crystal; symmetry; system; method; result
Ni3RhGe4; Pm; -; DFT (r2SCAN); "unit-cell parameter a 5.383 Å; b-axis lattice constant 3.423 Å; lattice parameter c 5.990 Å"
V2Te3; -; two-dimensional crystal; DFT (r2SCAN); "unit-cell parameter a 3.353 Å; b-axis lattice constant 19.71 Å; separation of the outermost nuclei along the surface normal 4.629 Å"
Nb4Zr8Hf4CN15; Cm; -; DFT (r2SCAN); "unit-cell parameter a 12.82 Å; b-axis lattice constant 6.419 Å; lattice parameter c 9.068 Å"
AuCu7; Fm-3m; -; DFT (r2SCAN); unit-cell parameter a 7.333 Å
Ni2Rh5Ru; I4/mmm; Os substitutional on Ru, substitution level 1/4; DFT (r2SCAN); "unit-cell parameter a 5.318 Å; lattice parameter c 7.444 Å; mean dopant-site bond length (CN = 12) 2.642 Å; relative change in mean atomic volume 0.015 %"
AuRbCsP; Ama2; -; DFT (r2SCAN); "unit-cell parameter a 6.596 Å; b-axis lattice constant 7.626 Å; lattice parameter c 10.63 Å"
ZnCoSr2O2Se2; Cm; -; DFT (r2SCAN); "unit-cell parameter a 6.962 Å; b-axis lattice constant 4.017 Å; lattice parameter c 11.64 Å"
PdCo2La6; P-31m; -; DFT (r2SCAN); "unit-cell parameter a 7.135 Å; lattice parameter c 6.753 Å; density 5.900 g/cc; avg. NN distance rNN 2.778 Å; minimum distance between any two atoms 2.758 Å"
AlRu2Si; P4/mmm; Pt substitutional on Ru, substitution level 1/16; DFT (r2SCAN); "unit-cell parameter a 2.938 Å; lattice parameter c 5.917 Å; mean dopant-site bond length (CN = 14) 2.744 Å; relative change in mean atomic volume 0.460 %"
Cu2Hf; P6/mmm; Ag substitutional on Cu, substitution level 1/24; DFT (r2SCAN); "unit-cell parameter a 4.254 Å; lattice parameter c 2.858 Å; mean dopant-site bond length (CN = 3) 2.523 Å; relative change in mean atomic volume 1.056 %"
BiGaIr2Nb2; Fdd2; Fe substitutional on Ir, substitution level 1/8; DFT (r2SCAN); "unit-cell parameter a 8.702 Å; b-axis lattice constant 8.701 Å; lattice parameter c 12.26 Å; mean dopant-site bond length (CN = 8) 2.605 Å; relative change in mean atomic volume -1.109 %"
TiKS2; R-3m; -; DFT (r2SCAN); "unit-cell parameter a 3.602 Å; lattice parameter c 21.92 Å; density 3.056 g/cc; avg. NN distance rNN 2.644 Å; mean Ti–neighbor distance (6 nearest neighbors) 2.501 Å"